Simulation summary

Calculations on vacancy-trapped argon in Co [Fm-3m] (ferromagnetic phase, 12 Co in the first coordination shell of Ar) with PBEsol on rescaled RPBE geometries (remark: not checked against measurements; the small cell strains the interstitial, raising its energy) yield a binding energy of interstitial Ar to the vacancy (positive if they attract, without zero-point energy) of 5.23 eV and a binding energy of interstitial Ar to the vacancy (positive if they attract, with zero-point energy from RPBE) of 5.27 eV.
With DFT (r2SCAN), we obtain for vacancy-trapped argon in Al [Fm-3m] (Ar coordinated by 12 Al) (remark: not checked against measurements; the small cell strains the interstitial, raising its energy) a binding energy of interstitial Ar to the vacancy (positive if they attract, without zero-point energy) of 3.76 eV and a binding energy of interstitial Ar to the vacancy (positive if they attract, with zero-point energy) of 3.76 eV.
Calculations on Ar trapped at a vacancy of Si in TiSi2 [Cmcm] (the lowest of the inequivalent Si sites, Ar next to 4 Ti and 8 Si) with PBEsol on rescaled r2SCAN geometries (remark: not checked against measurements; the lowest interstitial has a host atom off its site, which may take a high barrier to reach; the small cell strains the interstitial, raising its energy; includes the vacancy's move to another kind of site) yield a binding energy of interstitial Ar to the vacancy (positive if they attract, without zero-point energy) of 4.86 eV and a binding energy of interstitial Ar to the vacancy (positive if they attract, with zero-point energy from r2SCAN) of 4.87 eV.
With PBEsol on rescaled r2SCAN geometries, we obtain for Ar bound to the N vacancy in TiAlN2 [I41/amd] (Ar surrounded by 3 Al, 3 Ti and 10 N) (remark: not checked against measurements; the small cell strains the interstitial, raising its energy) a binding energy of interstitial Ar to the vacancy (positive if they attract, without zero-point energy) of 5.61 eV and a binding energy of interstitial Ar to the vacancy (positive if they attract, with zero-point energy from r2SCAN) of 5.62 eV.
Calculations on Ar bound to the Ni vacancy in Ni2Si [Pnma] (energetically most favorable Ni site, Ar adjacent to 10 Ni and 6 Si) with r2SCAN+rVV10 on rescaled r2SCAN geometries (remark: not checked against measurements; the whole cell distorts with the interstitial, so it may depend much on the cell's size; the small cell strains the interstitial, raising its energy; includes the vacancy's move to another kind of site) yield a binding energy of interstitial Ar to the vacancy (positive if they attract, without zero-point energy) of 3.24 eV and a binding energy of interstitial Ar to the vacancy (positive if they attract, with zero-point energy from r2SCAN) of 3.24 eV.
With r2SCAN+rVV10 on rescaled r2SCAN geometries, we obtain for Ar bound to the Mo vacancy in Mo3Al [Pm-3n] (Ar with 6 Mo and 4 Al neighbors) (remark: not checked against measurements) a binding energy of interstitial Ar to the vacancy (positive if they attract, without zero-point energy) of 6.75 eV and a binding energy of interstitial Ar to the vacancy (positive if they attract, with zero-point energy from r2SCAN) of 6.77 eV.